* fluorite-type SiO₂: MACE-MPA-0+D3(BJ) (machine-learned potential) energy relative to the Imma structure 1009 meV/atom